r2SCAN run on Ca3Hf2TaN6 in C2/m finished: elastic tensor component C46 = 10.2 GPa
r²SCAN+rVV10 run on C4H3KN2O2S in P2/c finished: occupation n_2p per N atom = 3.7, centre of gravity of the occupied N 2p states with respect to the top of the valence band = -6.67 eV, occupation n_1s per H atom = 0.6, centre of gravity of the occupied H 1s states with respect to the top of the valence band = -7.52 eV, occupation n_3p per S atom = 4.4, centre of gravity of the occupied S 3p states with respect to the top of the valence band = -1.49 eV
r2SCAN run on Mg2Cu3Ga in P63/mmc finished: volume per atom = 14.5 Å^3/atom
r2SCAN run on BaIrGe2 in Cmcm finished: occupation n_5p per Ba atom = 6.0, occupied Ba 5p band centre relative to E_F = -13.79 eV, occupation n_5d per Ir atom = 8.2, occupied Ir 5d band centre relative to E_F = -2.83 eV, occupation n_4s per Ge atom = 1.5, occupied Ge 4s band centre relative to E_F = -8.55 eV
r2SCAN run on Ca2Cu(Te2O4F2)(TeO3)2 in P-1 finished: density-of-states mass of conduction electrons = 13 m₀, effective conduction band density of states (300 K) = 1.2e+21 cm^-3, energy difference from the first conduction band to the next with the same spin = 1.49 eV, effective mass of holes = 35 m₀, DOS effective mass m*_DOS (holes) = 12 m₀, VB effective density of states at 300 K = 1e+21 cm^-3
r2SCAN run on PdTeSe in P21/m finished: occupation n_4d per Pd atom = 9.0, occupied Pd 4d band centre relative to E_F = -3.79 eV, occupation n_5s per Te atom = 1.9, occupied Te 5s band centre relative to E_F = -11.77 eV, occupation n_5p per Te atom = 4.0, occupied Te 5p band centre relative to E_F = -3.64 eV
r2SCAN run on BaCa2PtO5 in Immm finished: VB1–VB2 splitting = 0.13 eV
r2SCAN run on FeNi5 in Cmmm finished: magnetization M = 1.11 μB/atom